r2SCAN+rVV10 gives Hf1 O1 Se1 (P213) a density of 9.38 g cm⁻³, a decomposition energy ΔEd (compound minus competing phases) of 46 meV atom⁻¹ and an E_coh of 6.74 eV/atom.